Crystal	Symmetry	Functional	Result
N$_6$O$_{24}$Ti$_{17}$	C2, #5	r²SCAN+U	elastic tensor component C$_{44}$ 86.7 GPa; elastic tensor component C$_{55}$ 98.3 GPa; elastic tensor component C$_{66}$ 52.0 GPa; elastic tensor component C$_{15}$ 0.9 GPa; elastic tensor component C$_{25}$ -0.2 GPa; elastic tensor component C$_{35}$ -0.5 GPa
RbNpI4	P-1	r²SCAN+rVV10	conduction-band effective mass along a 5.9 m₀
CaF$_6$Pd	P-31c, #163	r2SCAN	ΔH$_f$ -2.53 eV/atom
HoPt$_3$	Pm-3m, #221	r2SCAN	orbital-resolved DOS at E$_F$ for Ho 5d (eV⁻¹ per Ho atom) 0.25; orbital-resolved DOS at E$_F$ for Pt 5d (eV⁻¹ per Pt atom) 0.76
Li$_8$O$_6$Zr	R-3, #148	r²SCAN + SOC	spin splitting ΔE$_{VB}$ 0.00 meV; valence-band spin-splitting coefficient α 0.00 eV Å; conduction band spin-splitting energy 0.00 meV; spin-splitting coefficient α for conduction electrons 0.00 eV Å
NaCu2ThCl8	P-1	r²SCAN+rVV10	ΔH$_f$ -1.69 eV/atom
Se$_6$SnTa$_3$	P6$_3$/mcm, #193	r2SCAN	absorption cross section per unit volume of a small sphere in water from 400 to 700 nm 8.3 μm²/μm³; absorption cross section per unit volume of a small sphere in water from 700 to 1350 nm 2.1 μm²/μm³
Be$_2$MgSe$_3$	Cc, #9	r2SCAN	conduction-band effective mass 0.39 m₀
Cs$_2$H$_9$Re	P-62m, #189	r²SCAN shifted to the HSE06 gap	long-wavelength refractive index 1.70; electronic dielectric constant 2.90; refractive index at 589 nm 1.73; static electronic birefringence 0.008; double refraction for 589 nm light 0.008; Abbe number 39
Al$_4$CaRhSi$_2$	P4/mmm, #123	r2SCAN	real part of the relative permittivity at 633 nm 6.4; absorptive part ε$_2$ of the complex permittivity for 633 nm light 23
Bi$_2$Cl$_7$Se$_4$	P-1, #2	r²SCAN+rVV10	m$_h$* at 5° from [10−1] 3.0 m₀; hole effective mass at 6° from the normal to the ac plane 11 m₀; m$_h$* at 14° from [101] 33 m₀
In$_2$Pd	Fm-3m, #225	r2SCAN	absorption cross section per unit volume of a small sphere in water from 400 to 700 nm 19 μm²/μm³; absorption cross section per unit volume of a small sphere in water from 700 to 1350 nm 2.2 μm²/μm³